Within LAK on r2SCAN geometries, an O atom (bonded to 1 In, 2 Ga and 1 Zn; to 2 Ga and 1 Zn without the defect; 3.83 Å from the defect) at an O vacancy holding one H (charge -1; as H on metal; the missing O was bonded to 2 In, 1 Ga and 1 Zn; nearest metals In at 1.3 Å, In at 2.1 Å, Ga at 2.3 Å, Zn at 2.7 Å and Ga at 3.4 Å) in a-InGaZnO4 model prepared by cooling at 3 K/ps (remark: such values missed their lab check; a learned potential made the glass; metals trap two of the electrons, and in HSE06 such forms are almost never as stable as charge +1) is found to have a quadrupole coupling C_Q of ¹⁷O of -3.81 MHz.